Calculated properties

- Mg9W4Mo4(OH)2N16 (space group P-3m1): r2SCAN+rVV10 computed band gap 0.55 eV
- ZnGa2GeAsP3 (space group #8): an optimally tuned hybrid (PBE-based, with a spin-orbit correction) computed excess of the least direct gap over the band gap, by the optimally tuned hybrid 0.16 eV
- pseudobrookite-type trititanium pentoxide: r2SCAN meta-GGA density 4.02 g/cm³, energy above competing phases 5 meV/atom, states at Fermi level 0.33 per eV per atom [expt.: Ti3O5 (monoclinic, C2/m): density = 4.24 g/cm³ (theoretical density)]
- NaHf4N5 (space group #166): r2SCAN+rVV10 bulk modulus 184 GPa
- IrTaO4 (space group #43): HSE06 hybrid DFT computed least direct gap 2.36 eV, computed band gap with spin-orbit coupling 2.19 eV, density 10.74 g/cm³, energy above competing phases 44 meV/atom
- Ru3Ir (space group Pm-3m): r2SCAN meta-GGA density 15.02 g/cm³, energy above competing phases 83 meV/atom, cohesive energy 6.48 eV/atom, states at Fermi level 0.83 per eV per atom
- BaCd2WN4 (space group I-42m), face: (0 0 1): r2SCAN meta-GGA mean surface energy of the equilibrium shape 0.96 J/m², share of the equilibrium shape on its main form of face 88 %, flatness of the equilibrium shape 1.11, elongation of the equilibrium shape 1, sphericity of the equilibrium shape 0.89, formation energy of a 5 nm particle -0.331 eV per atom
- Rb2In4Se7 (space group P31c): r2SCAN+rVV10 shear modulus 8 GPa, Young's modulus 21 GPa